Calculated properties

InB5N6 [Cm], nitrogen-site carbon (C_N) (site 4 of 4), dopant: C, 5.56% by LAK -> M_tot per cell 1 Bohr magnetons, largest local magnetic moment (spin contribution) 0.351 Bohr magnetons
NaCl-type strontium oxide, oxygen-site chlorine (Cl_O), site fraction 1/16 by mBJ (remark: doubtful: the moment doesn't fit the electron count, so bands are partly filled on this k-mesh) -> M_tot per cell 0.778 Bohr magnetons, largest local magnetic moment (spin contribution) 0.030 Bohr magnetons